DFT results

Q: What does DFT-LDA give for hexagonal Sc$_{5}$Ge$_{3}$ (scandium germanide) (space group P6$_{3}$/mcm)?
A: The mean density of states in a window of roughly ±0.4 eV centred on E$_{F}$ is 0.715 states/eV per atom.

Q: What does LAK give for rocksalt NbC?
A: The mean density of states in a window of roughly ±0.4 eV centred on E$_{F}$ is 0.350 states/eV per atom.

Q: What does r²SCAN-L give for trigonal Zr$_{2}$Ti$_{3}$NbN$_{6}$ (zirconium titanium niobium nitride) (space group P3m1)?
A: The mean density of states in a window of roughly ±0.4 eV centred on E$_{F}$ is 0.416 states/eV per atom.

Task: estimate the HSE result for a Co$_{Ga}$[0] center in tetragonal intermetallic Y$_{2}$Co$_{2}$Ga (space group P4/mbm) (supercell size: 30 atoms) (remark: doubtful: the cells may be in different spin or electronic states, so their differences needn't come from the stated change).
Answer: mean density of states in a window of roughly ±0.4 eV centred on E$_{F}$ 0.482 states/eV per atom, spin polarisation of the electronic states near the Fermi level -13.15 %, total magnetic moment per cell 16.35 μ_B and maximum atom-resolved spin moment 2.255 μ_B

Q: What does GGA-PBEsol give for a V$_{Sb}$[0] center in orthorhombic Rh$_{2}$Sb (rhodium antimonide) (space group Pnma) (supercell size: 24 atoms)?
A: The mean density of states in a window of roughly ±0.4 eV centred on E$_{F}$ is 0.835 states/eV per atom.

Task: estimate the r²SCAN result for a V$_{Co}$[0] center (14-fold site) in tetragonal intermetallic FeCo$_{3}$Al$_{2}$ (space group P4/mmm) (supercell size: 24 atoms) (remark: doubtful).
Answer: mean density of states in a window of roughly ±0.4 eV centred on E$_{F}$ 0.299 states/eV per atom, spin polarisation of the electronic states near the Fermi level 2.53 %, total magnetic moment per cell 19.44 μ_B and maximum atom-resolved spin moment 3.064 μ_B

Q: What does AM05 give for Li substituting for Zn in Ru2ZnAl3 (space group P4/mmm) (1 in 4) (remark: doubtful)?
A: The mean density of states in a window of roughly ±0.4 eV centred on E$_{F}$ is 0.361 states/eV per atom.

Q: What does r²SCAN give for monoclinic Zr$_{5}$NbB$_{4}$C (space group C2/m)?
A: The mean density of states in a window of roughly ±0.4 eV centred on E$_{F}$ is 0.391 states/eV per atom and the excess enthalpy over a mechanical mixture of C2/m Zr$_{5}$NbC$_{5}$ and C2/m Zr$_{5}$NbB$_{5}$ is 0.569 meV/atom.

Q: What does AM05 give for a Sb$_{Sn}$ center (6-fold site) in tetragonal intermetallic LaRuSn$_{3}$ (space group I4mm) (1/15 substitution)?
A: The mean density of states in a window of roughly ±0.4 eV centred on E$_{F}$ is 0.441 states/eV per atom.

Q: What does GGA-PBEsol give for a V$_{Cu}$[0] center (next to 6 Cu and 6 Si) in rhombohedral Cu$_{3}$Si$_{2}$ (copper silicide) (space group R-3m) (supercell size: 35 atoms)?
A: The mean density of states in a window of roughly ±0.4 eV centred on E$_{F}$ is 0.309 states/eV per atom.

Q: What does GGA-PBEsol give for a neutral Ga vacancy in NbFeNiGa (space group F-43m) (32-atom cell)?
A: The mean density of states in a window of roughly ±0.4 eV centred on E$_{F}$ is 0.783 states/eV per atom, the spin polarisation of the electronic states near the Fermi level is 5.32 %, the total magnetic moment per cell is 10.05 μ_B and the maximum atom-resolved spin moment is 1.082 μ_B.

Q: What does SCAN+rVV10 give for a V$_{Y}$[0] center (13-fold site) in hexagonal intermetallic Y$_{8}$Ru (space group P-62m) (supercell size: 27 atoms)?
A: The mean density of states in a window of roughly ±0.4 eV centred on E$_{F}$ is 1.295 states/eV per atom.

Task: estimate the DFT-LDA result for monoclinic intermetallic La$_{2}$Lu$_{2}$Co$_{2}$Sn$_{5}$ (space group Cm).
Answer: mean density of states in a window of roughly ±0.4 eV centred on E$_{F}$ 0.708 states/eV per atom

Task: estimate the r²SCAN+SOC result for a neutral Pt vacancy in ZrPtPd2 (space group P4/mmm) (32-atom cell) (remark: doubtful: the average over energy may be far from the value at the Fermi level itself, and can even change the other way).
Answer: mean density of states in a window of roughly ±0.4 eV centred on E$_{F}$ 0.447 states/eV per atom

Q: What does rev-vdW-DF2 give for a V$_{Mg}$[0] center (next to 8 Mg, 2 Sr and 2 Zn) in orthorhombic intermetallic SrMg$_{4}$Zn (space group Pmma) (supercell size: 24 atoms)?
A: The mean density of states in a window of roughly ±0.4 eV centred on E$_{F}$ is 0.516 states/eV per atom.

Q: What does HISS give for Au substituting for Ir in Ca4Ir (space group Pm-3m) (1 in 8)?
A: The mean density of states in a window of roughly ±0.4 eV centred on E$_{F}$ is 0.497 states/eV per atom.